First-principles data

According to rev-vdW-DF2, triclinic ordered AgGaSe₁.₇₅S₀.₂₅ (space group P1) (remark: doubtful: it includes the strain energy of another functional's geometry) has a mixing enthalpy with respect to Pna21 AgGaS₂ and Pna21 AgGaSe₂ of 1.238 meV/atom.